Calculated properties

unpassivated silicon (100) in the p(2×2) tilted-dimer structure, O atom (bonded to H and C) of intact adsorbed acetic acid, surface coverage 0.85 nm⁻²
functional: r2SCAN ΔSCF on r2SCAN+rVV10 geometries
O 1s XPS peak position on a binding-energy scale zeroed at the adsorbate-free surface's vacuum level and calibrated with one measured line: 537.20 eV

electron ionization of gaseous Si3Cl8 with neutral loss of Si(SiCl3)Cl2 to leave SiCl3⁺ and 2 free electrons, parent molecule: octachlorotrisilane
functional: ωB97M-V//ωB97X-D3(BJ)
remark: not checked against measurements
minimum energy thermochemically required for the reaction at 0 K: 11.00 eV

gas-phase reaction Al(CH3O)(CH3)2 → AlH(CH3)2 + HCHO
functional: ωB97M(2)//PBE0-D3(BJ)
remark: the same calculation in ωB97M-V missed its lab check
reaction enthalpy at 298 K: 223.0 kJ mol⁻¹

H-covered InP(001)-2×2, reaction Ga(C2H5)3(g) + H* → Ga(C2H5)2* + C2H6(g) (exchange with a surface group; the molecule's C atom bonds to the surface group's H atom, and the rest of the molecule stays on the surface) at a surface P atom, one H on each dimer, 1.39 nm² cell
functional: RPBE//r2SCAN+rVV10
remark: not checked against measurements; includes a rearrangement after desorption
energetic span of the reaction path, desorption included (largest rise from any state to a later one): 0.84 eV

amorphous In-Zn oxide (In:Zn = 1:1), O atom (neighbours Zn at 1.87 Å (which has 4 O), Zn at 1.91 Å (4 O), In at 2.00 Å (5 O)), defect-free, quenched sample 1, 1 eV broadening, energy scale calibrated to ZnO's measured peak
functional: r2SCAN with half a core hole
remark: not checked against measurements; a learned potential made the glass
O K-edge XANES peak height (absolute cross section, peak 1 of 3): 0.69 Mb
O K-edge XAS peak cross-section (peak 2 of 3): 0.96 Mb
O K-edge absorption cross section at the 3rd of 3 peaks: 0.96 Mb

the aqueous equilibrium [CrO2(O2)(OH)]⁻ + H2O2 ⇌ [CrO(O2)2(OH)]⁻ + H2O, ligand, in any protonation state: peroxide
functional: r2SCAN-D4/SMD//B3LYP-D4 with no outer waters
remark: not checked against measurements, and ωB97M-V/SMD's mean absolute error on binding constants is 8.1 log units
log10(Keq) at T = 25 °C: 4.0

displacement of 2 H2O from aqueous [Au(H2O)4]³⁺ by one C2O4²⁻ ion to form [Au(C2O4)(H2O)2]⁺, ligand, in any protonation state: oxalate
functional: ωB97M-V/SMD//B3LYP-D4 with 12 explicit outer waters
remark: this method missed its lab check; the method's mean absolute error on like measurements is 1.8 log units
common logarithm of the equilibrium binding constant at 25 °C: 12.6
standard Gibbs free energy of reaction at 25 °C: -72.0 kJ mol⁻¹

amorphous TiO2 with 4.1 OH/nm², reaction O-H* + Hf(NMe2)4 → O-Hf(NMe2)3* + HNMe2 (Hf(NMe2)4 = tetrakis(dimethylamido)hafnium) at a full inhibitor layer of trimethoxy(propyl)silane (bound by Si(nPr)(OMe)3 + H* → SiC5H13O2* + CH4O; 2.0 per nm²), 1.46 nm² surface unit cell, gas-phase pressure of 10 Pa
functional: transition-state theory on optB88-vdW//r2SCAN+rVV10
remark: not checked against measurements; from a constrained structure, not a true saddle; one patch of a glass that a learned potential made; other bonds change too; the top may be a constrained point on the way into the layer; with estimated vibrations
log10(net TOF / s⁻¹) at 150 °C, without competing reactions: 0.2
log10(net TOF / s⁻¹) at 250 °C, without competing reactions: -1.0
log10(net TOF / s⁻¹) at 350 °C, without competing reactions: -1.8

amorphous In-Ga-Zn oxide (In:Ga:Zn = 1:1:4), O atom (neighbours Zn at 1.89 Å (which has 3 O), Zn at 1.99 Å (4 O), In at 2.22 Å (4 O), In at 2.35 Å (6 O); 2.11 Å from the defect) at an O vacancy holding one H (charge 0; as H on metal; the missing O was bonded to 2 In and 2 Zn; nearest metals In at 1.9 Å, In at 2.2 Å, Zn at 2.3 Å, Zn at 2.5 Å and In at 3.5 Å)
functional: r2SCAN
remark: a learned potential made the glass; it may ionize in a larger cell; this form is never the stable one in HSE06
Ns↑ − Ns↓ in the atom's PAW sphere: 0.005 electrons
np↑ − np↓ within the atomic PAW sphere: 0.062 electrons

unimolecular gas-phase decomposition of Cu(PF3) to Cu + PF3
functional: ωB97M-V//ωB97X-D3(BJ)
remark: not checked against measurements
bond dissociation energy at 0 K: 0.25 eV

ordinary bond between two Si atoms near the SiO2/Si(001) boundary in model 2, 1.9 Å into the Si from interface 1, total charge 0, reaction: Si-Si + H2 → Si-H + H-Si
functional: r2SCAN + transition-state theory with a kT/h prefactor
remark: one path at one site in one model; not checked against measurements
log10(kf/s⁻¹) with zero-point energy correction at 125 °C: -10.0
log10(kf/s⁻¹) with zero-point energy correction at 400 °C: -0.4
log10(k_reverse [s⁻¹]) at 125 °C, incl. ZPE: -9.7
log10(k_reverse [s⁻¹]) at 400 °C, incl. ZPE: -0.2

amorphous In2O3, In atom (bonded to 6 O; 2.29 Å from the defect) at an O vacancy (charge +2; the missing O was bonded to 4 In; nearest metals In at 2.1 Å, In at 2.2 Å, In at 2.3 Å, In at 2.7 Å and In at 3.5 Å)
functional: HSE06 on r2SCAN geometries
remark: such values missed their lab check, which had only other elements; a learned potential made the glass; the structure isn't a minimum in HSE06; includes a lasting rearrangement of the glass
indium-115 quadrupolar coupling C_Q: -204 MHz

TaF2 surface species on a TaSi2(10-12) slab with silicon termination
functional: rev-vdW-DF2
q_ads (Bader): 0.44 e
adsorbate-induced work function change, one adsorbate per 1.53 nm²: 0.30 eV
highest-frequency harmonic mode of the adsorbate: 606 cm⁻¹

the gas-phase dissociative ionization e⁻ + GeHMe2Cl → GeHMeCl + CH3⁺ + 2 e⁻
functional: r2SCAN-D4//ωB97X-D3(BJ)
remark: not checked against measurements
minimum energy thermochemically required for the reaction at 0 K: 13.28 eV

m-phase ZrO2 (P21/c), Sn dopant at 3.12% of cation sites, non-charge-compensated O vacancies at 3.12% of O sites, fully relaxed Zr31SnO62 supercell, one special quasi-random structure
functional: r2SCAN+rVV10
remark: not checked against measurements
E − E_Pca2_1: -36.3 meV per formula unit

otherwise hydrogen-terminated Si(001) 2x1 surface, reaction GeH4(g) → GeH3* + H* (dissociative adsorption) at the two atoms of one dimer (bare Ge and bare Ge), 2.36 nm² surface cell
functional: r2SCAN+rVV10
remark: not checked against measurements
binding energy before reaction (negative if bound): -0.33 eV
reaction energy ΔE, separated reactants → product: -1.95 eV

α-Al2O3 in R-3c, As on O's site, in its lowest form at each charge
functional: r2SCAN
remark: not checked against measurements
relaxation volume of the defect with charge -1, electron chemical potential at the VBM: 22.7 Å³
relaxation volume in charge state -1 with the Fermi level at the conduction band minimum: 14.8 Å³
strain derivative of the defect formation energy, dE_f/dε, for biaxial tension in the (001) plane, q = -1, EF at the VBM: -678 meV/%
minimum ∂E_form/∂ε over orientations, uniaxial tension along [100] with lateral relaxation, charge state -1, Fermi level at Ev: -245 meV/%
strain coefficient of the formation energy (tension positive) for uniaxial loading along [100] with free lateral relaxation, most positive over orientations, charge -1, Fermi level at EV: -227 meV/%

Ta3N5 in Cmcm, interstitial H
functional: HSE06 + a hydrogenic model with r2SCAN's band mass
remark: a lower state may be missing
(+/0) CTL above the VBM: 2.27 eV
(+/0) CTL below the CBM: 0.00 eV

GaN (gallium nitride) in P6_3mc, hexagonal, wurtzite, (0001)[1-100] shear, all other stress components relaxed
functional: RPBE
remark: the same calculation in r2SCAN missed its lab check
ideal shear strength (first maximum of the true stress): 18.8 GPa

clean (0001) facet of Ru, tricarbonyl(trimethylenemethane)ruthenium adsorbed on a full inhibitor layer of hexanethiol (bound by HexSH → C6H13S* + ½ H2; 5.7 per nm²), less one molecule per cell,, 1.57 nm² supercell
functional: transition-state theory on optB88-vdW//r2SCAN+rVV10
remark: not checked against measurements; with estimated vibrations
Arrhenius E_des for intact molecular desorption at 250 °C: 0.68 eV
log10 k_des (k_des in s⁻¹) for desorption of the intact molecule at 150 °C: 9.5
log10 k_des (k_des in s⁻¹) for desorption of the intact molecule at 250 °C: 11.0
log10 k_des (k_des in s⁻¹) for desorption of the intact molecule at 350 °C: 12.1

Si2N2O in Cmc21, N on O's site, charge -1, Cs symmetry, local vibrational mode: the 2nd highest of 2, in a phonon gap
functional: r2SCAN
remark: may lie within the host's longitudinal optical band
squared amplitude of the normalised mass-weighted eigenvector on a Si atom 1.62 Å from the defect N, larger of 2 such values: 0.27
fraction of the mode's kinetic energy on a Si atom 1.62 Å from the defect's N atom (smaller fraction of 2 such atoms): 0.27
fraction of the mode's kinetic energy localized on the defect's N atom: 0.15

methyl-terminated OSG (SiCOH) with Me/Si = 1.0 (Si22C22O33H66 cell), reaction Si-O + H2O → Si-OH + H-O of one molecule with one Si-O bond, single site chosen for a low-energy transition state: bond length 1.62 Å, Si under attack with 3 O and 1 C neighbors, departing O with 2 Si neighbors and a bond angle of 152°
functional: r2SCAN+rVV10
remark: this method missed its lab check on reaction energies; the glass is a bond-switching model
product-state energy with the free molecule plus empty glass as the zero of energy (negative = more stable): -0.04 eV

dehydrated a-SiO2 surface carrying free OH groups (1.4 per nm²) alongside strained, exposed Si atoms, C atom (bonded to 2 H and 2 C) of intact adsorbed Si(nPr)(OMe)3, surface coverage 0.69 nm⁻²
functional: r2SCAN+rVV10
remark: one small patch, and a learned potential made the glass; the surface is metastable, as it has a lower form
r(C-H): 1.10 Å
lower end of the C–C bond-length range: 1.52 Å
d_max(C–C): 1.53 Å
vertical distance above the highest heavy atom of the adsorbate-free surface: 1.7 Å

the gas-phase dissociative electron attachment e⁻ + HNsBu2 → CH3CH2CHNHCH(CH3)CH2CH3 + CH3⁻, parent molecule: di-sec-butylamine
functional: PBE0-D3(BJ)//ωB97X-D3(BJ)
remark: not checked against measurements
minimum energy thermochemically required for the reaction at 0 K: 3.34 eV